First-principles data

aqueous cleavage of the B-N bond of B(OH)2-NHBH2 (a cluster model of boron nitride) by water, associative route in pure H₂O, 3 explicit waters in addition to the reactants by DLPNO-CCSD(T)/CBS//B3LYP-D4 plus ωB97M-V/SMD solvation (remark: this method missed its lab check; the change with temperature is unreliable; a lower path may exist) → log10 of the pseudo-first-order Eyring rate constant per bond in s⁻¹ at 80 °C in pure water -5.3, log10 of the pseudo-first-order Eyring rate constant per bond in s⁻¹ at 160 °C in pure water -3.4
interstitial O in a stack of monoclinic HfO2(001) sandwiched between TiN(111) electrodes, in monoclinic HfO2, 7.2 Å from the outermost electrode plane at interface 1, 6.3×10¹³ cm⁻² by DFT (r2SCAN) (remark: one site in one model; the defect moves or rebonds away from this site) → ΔN_Bader of the electrode due to the defect (positive for electrons gained) -0.38, atoms-in-molecules (AIM) net charge on the oxygen atom -1.35 e, minimum bond length at the O atom (O–Hf bond) 2.06 Å